Relaxed structures from a DFT study of Ni(iPr-amd)2 adsorbed on Al/Ni-terminated NiAl(110) precovered with 1.8 CH3CH(CH2)CH3 per nm²

They can include metastable forms and reference structures, such as a clean host or a free molecule. Learned potentials proposed many of the starting structures, and made any amorphous part.

A slab (Al56C28H61N4Ni57), relaxed in rev-vdW-DF2 with the first 56 atoms held:
206
Lattice="14.112 0 0 -4.704 11.6418 0 0 0 27.5" pbc="T T F"
Ni 0 0 6
Ni 7.056 0 6
Al 4.704 0.832 6
Al 11.76 0.832 6
Ni 2.352 1.663 6
Ni 9.408 1.663 6
Al 0 2.495 6
Al 7.056 2.495 6
Ni 4.704 3.326 6
Ni 11.76 3.326 6
Al 2.352 4.158 6
Al 9.408 4.158 6
Ni 0 4.989 6
Ni 7.056 4.989 6
Al -2.352 5.821 6
Al 4.704 5.821 6
Ni 2.352 6.652 6
Ni 9.408 6.652 6
Al 0 7.484 6
Al 7.056 7.484 6
Ni -2.352 8.316 6
Ni 4.704 8.316 6
Al 2.352 9.147 6
Al 9.408 9.147 6
Ni 0 9.979 6
Ni 7.056 9.979 6
Al -2.352 10.81 6
Al 4.704 10.81 6
Ni 3.528 0 8.037
Ni 10.584 0 8.037
Al 1.176 0.832 8.037
Al 8.232 0.832 8.037
Ni 5.88 1.663 8.037
Ni 12.936 1.663 8.037
Al 3.528 2.495 8.037
Al 10.584 2.495 8.037
Ni 1.176 3.326 8.037
Ni 8.232 3.326 8.037
Al -1.176 4.158 8.037
Al 5.88 4.158 8.037
Ni 3.528 4.989 8.037
Ni 10.584 4.989 8.037
Al 1.176 5.821 8.037
Al 8.232 5.821 8.037
Ni -1.176 6.652 8.037
Ni 5.88 6.652 8.037
Al 3.528 7.484 8.037
Al 10.584 7.484 8.037
Ni 1.176 8.316 8.037
Ni 8.232 8.316 8.037
Al -1.176 9.147 8.037
Al 5.88 9.147 8.037
Ni -3.528 9.979 8.037
Ni 3.528 9.979 8.037
Al 1.176 10.81 8.037
Al 8.232 10.81 8.037
Ni 7.073 0.008 10.01
Ni 2.35 1.654 10.037
Al 7.087 2.495 10.037
Al 2.363 4.151 10.042
Al 9.399 4.155 10.05
Ni 9.425 6.635 10.006
Al 7.065 7.476 10.023
Ni 4.7 8.32 10.002
Al 9.421 9.125 10.046
Al 2.361 9.156 10.025
Al 4.698 0.843 10.074
Al 11.764 0.815 10.086
Ni 9.449 1.666 10.078
Al -0.034 2.455 10.064
Ni 11.715 3.277 10.063
Ni 4.756 3.35 10.13
Ni 0.032 4.982 10.088
Ni 7.023 4.968 10.073
Al -2.322 5.814 10.082
Al 4.691 5.825 10.063
Ni 2.315 6.654 10.063
Al -0.008 7.479 10.095
Ni -2.34 8.304 10.051
Ni -0.016 10.017 10.067
Ni 7.097 9.995 10.084
Al -2.337 10.823 10.1
Al 4.727 10.825 10.075
Ni 9.379 11.598 10.054
Ni 5.964 1.713 11.934
Ni 1.194 3.292 11.928
Ni 5.902 6.665 11.925
Ni 8.224 8.295 11.942
Ni 1.229 8.403 11.939
Ni 8.243 3.313 11.97
Al -1.183 4.051 12.048
Ni 10.577 4.942 11.954
Ni 3.503 4.976 11.964
Ni -3.573 9.948 11.967
Ni 3.535 9.965 11.966
Ni 10.629 0.007 12.057
Al 1.132 0.804 12.079
Ni 12.879 1.538 12.084
Al 3.521 2.488 12.136
Al 8.248 5.816 12.124
Ni -1.174 6.641 12.088
Al 3.543 7.48 12.149
Al 5.863 9.136 12.067
Al -1.198 9.185 12.112
Al 1.235 10.84 12.105
Ni 3.617 0.084 12.172
Al 8.254 0.813 12.158
Al 10.564 7.47 12.153
Al 1.195 5.783 12.307
Al 10.564 2.493 12.544
Al 5.919 4.201 12.583
Al 8.234 10.711 12.609
H -1.037 6.46 13.917
C 0.063 6.186 14.028
C 3.577 0.994 14.055
H 3.375 2.088 14.196
H 10.463 5.141 14.223
H 6.225 8.308 14.244
H 2.63 0.556 14.404
Ni 11.766 0.707 14.393
N 10.757 2.411 14.518
H 0.003 5.191 14.508
H 0.847 8.144 14.472
H 0.589 10.244 14.522
H 5.652 1.007 14.646
H 4.404 3.986 14.599
C 5.48 4.25 14.598
H 5.623 9.955 14.618
H -3.045 10.344 14.563
N 8.114 10.691 14.613
H 1.086 2.996 14.731
H 8.275 3.249 14.775
H 12.43 3.606 14.761
H 7.655 6.062 14.78
H 5.152 6.347 14.932
H 2.694 6.468 14.856
H 3.563 10.402 14.943
C 0.641 7.207 15.027
C 6.192 9.1 15.01
C 4.691 0.65 15.068
H 6.001 3.397 15.067
H 8.268 8.657 15.178
C 9.74 1.805 15.31
C 11.462 3.509 15.287
C 10.748 4.858 15.252
C 0.077 10.79 15.331
C 9.259 11.225 15.266
C 7.602 9.509 15.415
H -0.927 10.354 15.429
C 5.642 5.507 15.463
C -3.675 10.313 15.474
N -0.252 0.824 15.59
C 8.485 2.558 15.605
H 11.428 5.635 15.637
C 1.952 6.718 15.633
H 10.124 9.266 15.571
N 10.104 0.63 15.692
H 7.624 1.894 15.736
C 7.1 5.882 15.717
H -1.313 7.906 15.723
C 1.014 2.932 15.83
H 2.577 11.61 15.783
H 9.842 4.867 15.871
H 5.635 8.67 15.856
C 3.348 10.844 15.928
H 1.803 0.974 16.036
C -0.373 7.505 16.137
H 0.164 3.546 16.157
H 1.779 5.81 16.233
C 0.863 1.485 16.285
H 4.245 2.424 16.302
H 1.931 3.365 16.259
H 7.608 5.074 16.265
H 7.178 6.79 16.335
H 2.397 7.48 16.294
H -3.069 10.587 16.347
H 0.622 10.581 16.262
C 4.472 1.356 16.42
H 8.598 3.149 16.529
H 2.923 10.056 16.57
C 4.602 11.41 16.587
C 11.728 3.123 16.743
H 3.891 5.036 16.697
H -0.613 6.58 16.69
H 12.19 2.132 16.818
C 4.943 5.328 16.82
H 5.256 10.558 16.803
H 0.02 8.236 16.862
C 7.687 9.792 16.925
H 3.649 0.884 16.98
H 5.375 1.27 17.048
H 12.4 3.866 17.198
H 7.249 10.772 17.167
H 10.797 3.13 17.332
H 8.721 9.794 17.295
H 5.446 4.54 17.407
H 4.971 6.258 17.415
H 7.143 9.014 17.48
C 0.678 1.378 17.803
C 9.02 0.432 17.939
H 8.272 1.233 17.869
H 0.622 0.327 18.125
H -0.24 1.883 18.132
H 1.53 1.85 18.315
H 9.941 0.852 18.372
H 3.928 11.315 18.635
